DFT results

r²SCAN+rVV10 run on In₂GeS₅ (space group P1̄) finished: calculated least direct gap = 1.46 eV
r²SCAN run on SrCu₂F₆ (space group P2₁/c) finished: density = 4.53 g/cm³, energy above competing phases = 14 meV/atom, cohesive energy = 4.28 eV/atom
r²SCAN+U run on K₂Fe₂VO₅(PO₄) (space group C2/m) finished: shear modulus = 21 GPa, Young's modulus = 52 GPa
r²SCAN+rVV10 run on GaSb₃O₆ (space group P1̄) finished: volume = 16.6 Å³/atom
GGA-PBEsol run on Y₂BiSe (space group P6₃/mmc), compare: mixture finished: volume in PBEsol = 26.73 Å³ per atom, formation energy in PBEsol = -1.389 eV per atom
r²SCAN run on SrNiAg (space group I4/mmm) finished: formation energy = 0.06 eV/atom
r²SCAN+rVV10 run on In₂Sn₂O₅ (space group P2₁/c) finished: calculated band gap = 0.00 eV
r²SCAN run on Cr₆Ru (space group I4/mmm) finished: net magnetic moment = 0.00 μB/atom
r²SCAN run on Mg₄ScPS₄ (space group Cm) finished: net magnetic moment = 0.00 μB/atom
r²SCAN+rVV10 run on Ag2Cu2O2(SeO3) (space group P-1) finished: formation energy = -0.57 eV/atom
r²SCAN run on Zr₂Sb₂O₇ (space group Cc) finished: volume = 15.6 Å³/atom
r²SCAN+U run on FeScRuO5 (space group P21/c) finished: volume = 13.8 Å³/atom